formula; symmetry; method; result
CrFeB3; Cmcm; r2SCAN; "C_abs/V of a small sphere in water (400–700 nm) 13 μm²/μm³; C_abs/V of a small sphere in water (700–1350 nm) 4.3 μm²/μm³"
tetragonal RhAuIn₂; P4/mmm, no. 123; r2SCAN; "number of 4d electrons per rhodium atom in filled states 8.5; DOS-weighted average of E − EF over occupied Rh 4d states -2.45 eV; number of 5d electrons per gold atom in filled states 9.6; DOS-weighted average of E − EF over occupied Au 5d states -5.12 eV; number of 5s electrons per indium atom in filled states 1.0; DOS-weighted average of E − EF over occupied In 5s states -6.84 eV"
La4As2TeS; Imma; r²SCAN+rVV10; mean atomic volume 29.5 Å3/atom
monoclinic C₃H₁₆N₆O₂S₃; C2/c, no. 15; r²SCAN+rVV10; "electron density-of-states effective mass 6.4 m_0; NC (300 K) 4.1e+20 cm^-3; energy offset of the second conduction band from the first 0.03 eV; effective mass (holes) 22 m_0; m*_DOS,h 17 m_0; hole effective density of states (Nv) at room temperature 1.7e+21 cm^-3"
orthorhombic Rb₂Ni₃Se₄; Fddd, no. 70; r2SCAN; "stiffness coefficient c44 7.8 GPa; stiffness coefficient c55 5.8 GPa; stiffness coefficient c66 16.4 GPa"
orthorhombic Y₇Fe₂Se₂; Imm2, no. 44; r2SCAN; mean atomic volume 25.3 Å3/atom
monoclinic PbOsBr₆; C2/c, no. 15; r²SCAN+rVV10; size of the spin moment per osmium atom with spin-orbit interaction included 1.06 μ_B
tetragonal Zr₂IrGa₂; P4/mnc, no. 128; r2SCAN; worst-axis resistivity scaling figure of merit ρ0 × λ 86.4 ×10⁻¹⁶ Ω m²
orthorhombic ScAg₆Al₆; Immm, no. 71; r2SCAN; density of states at the Fermi level 0.27 per eV per atom
trigonal TlSrUBr₆; P-31c, no. 163; r²SCAN+U; "opposite-spin valence band edge below the VBM 1.85 eV; energy of the other spin channel's band edge above the conduction band minimum 0.35 eV"
rhombohedral Cs₂NiMnBr₆; R-3m, no. 166; r²SCAN+U+rVV10; saturation magnetisation μ_0M_s 0.12 T
orthorhombic RuAsP; Pmn2₁, no. 31; r2SCAN; "electron density-of-states effective mass 1.4 m_0; NC (300 K) 4.1e+19 cm^-3; energy offset of the second conduction band from the first 0.28 eV; effective mass (holes) 0.88 m_0; m*_DOS,h 1.5 m_0; hole effective density of states (Nv) at room temperature 4.7e+19 cm^-3"